Calculated properties

Crystal, Symmetry, Case, Method, Remark, Result
strontium copper oxide SrCu2O3, Pmmn, "uniaxial ε_[001] = -1.5%, ε_⊥ = 0", MACE-MPA-0 (machine-learned potential), doubtful: the result may have an error that comes from the set-up or the analysis, min. optical phonon freq. at Γ (imag. as negative) 94.65 1/cm
LiIrNiGa intermetallic, Imm2, -, PBEsol, -, volume per atom 12.0 Å3/atom
PdNiAuIn intermetallic, Pmmm, ε_biax = -2% in the (001) plane, HSE03, doubtful, mean Fermi velocity ⟨v_F⟩ 6.321 10⁵ m/s
MgK2GeO4, I-4, -, PBEsol, -, electron effective mass m* 0.41 m0
Ta4W2Ru3, P-3m1, -, rev-vdW-DF2, doubtful: it includes the strain energy of another functional's geometry, E_f -0.14 eV/atom
beryllium copper tin telluride BeCu2SnTe4, I-4, -, r2SCAN, doubtful: the gap is so narrow that the bands may be inverted, harmonic average of the effective mass of holes over crystal directions 0.166 m0
potassium zinc antimonide K4ZnSb2, R-3m, ε_biax = +1% in the (10-10) plane, r2SCAN, doubtful, static ε_r 8.0
LiScAuIn intermetallic, F-43m, -, PBEsol, -, calculated smallest direct gap 1.022 eV